{"formula": "Pb4SSe2Te", "sg": "R3m", "case": "(11-20) surface, 8.7 Å film", "xc": "hybrid DFT (HSE06)", "E_surf [J/m²]": 0.23}